{"formula": "Rb2Zn3Sn2S8", "sg": "C222, no. 21", "xc": "r2SCAN", "total magnetic moment per atom [μ_B/atom]": 0.00}
{"formula": "GaAsSe", "sg": "Pnma, no. 62", "case": "hydrogen interstitial", "xc": "r²SCAN+rVV10, against HSE06's band edges", "min(ET − EV, EC − ET) for the deepest defect level [eV]": 0.74, "position of the defect's donor level below E_CBM [eV]": 0.74, "acceptor transition level relative to the valence band maximum [eV]": 1.19, "formation energy of H_i⁺ at the VBM [eV]": 0.45}
{"formula": "Ga5Al3GeO14", "sg": "C2/m, no. 12", "xc": "DD-r²SCANH with spin-orbit coupling", "computed E_gap [eV]": 6.34}
{"formula": "HgIn2O4", "sg": "Fd-3m, no. 227", "xc": "HSE06", "computed E_gap [eV]": 1.67}
{"formula": "Hf2Pt2SnGe", "sg": "Pmn2_1, no. 31", "case": "(120) surface", "xc": "r²SCAN+rVV10", "surface energy σ [J/m^2]": 1.63}
{"formula": "Hf2Zn2N", "sg": "P-1", "xc": "r2SCAN", "average volume per atom [Å³/atom]": 15.4}
{"formula": "Cs2GeSe3", "sg": "C2/m, no. 12", "case": "(11-1) surface", "xc": "r2SCAN", "E_vac − E_VBM [eV]": 4.39}
{"formula": "Mg2RuBr6", "sg": "P-31m, no. 162", "xc": "r2SCAN", "shear modulus of elasticity [GPa]": 9, "Young's modulus of elasticity [GPa]": 22}
{"formula": "Ni2CuZn2Si", "sg": "P4/mmm, no. 123", "case": "(103) surface, spin polarization neglected", "xc": "r2SCAN", "work function [eV]": 4.90}
{"formula": "Os4TlSb12", "sg": "Im-3", "case": "(301) surface", "xc": "r2SCAN", "surface energy σ [J/m^2]": 0.87}
{"formula": "CoNi4Zn4Ge2", "sg": "Immm, no. 71", "xc": "LDA", "computed E_gap [eV]": 0.00}
{"formula": "CsTa18Nb4S4", "sg": "P4/mmm, no. 123", "xc": "r2SCAN", "shear modulus of elasticity [GPa]": 39, "Young's modulus of elasticity [GPa]": 104}
{"formula": "MgZnO2", "sg": "Fd-3m, no. 227", "xc": "r2SCAN", "shallow-donor binding energy in the hydrogenic effective-mass approximation [meV]": 21.43, "effective Bohr radius of a hydrogenic donor [angstrom]": 21.2, "ε_static (point-charge screening)": 15.7}
{"formula": "K3Pd8Hg", "sg": "R3m", "xc": "r2SCAN", "total magnetic moment per atom [μ_B/atom]": 0.00}
{"formula": "H3P5O9", "sg": "P-1, no. 2", "case": "spin polarization neglected", "xc": "r2SCAN", "average volume per atom [Å³/atom]": 16.3}
{"formula": "B3ON2F", "sg": "Pnma, no. 62", "xc": "r²SCAN+rVV10", "separation between the STH level and the top of the valence band [eV]": 0.40, "STH binding energy [eV]": 0.01}